## Si(001)-2x1 with a chemisorbed H layer, band of the Ge-H stretch of GeH2 bonded to two Si (the lower in wavenumber of 2 such; one mode per cell) at the reacting site before the step H* + H* → H2(g) (with one atom from each of two neighbouring top atoms that aren't dimerised (SiH-H and GeH-H); each site atom also has an outer H), cell covering 2.4 square nanometres
GGA-PBEsol results
harmonic wavenumber: 2003 cm^-1

## bare α-quartz SiO2(0001), closed by siloxane bridges, band of the scissor of CH2 bonded to C and N (mixed with the antisymmetric deformation of CH3 bonded to C; the higher in wavenumber of 2 such; one mode per cell) at the reacting site after the step Hf(NEtMe)4 → Hf(NEtMe)3* + NEtMe*, cell covering 1.4 square nanometres
r²SCAN+rVV10 results
remark: such values missed their lab check in r2SCAN+rVV10; the product may have lower forms
harmonic wavenumber: 1499 cm^-1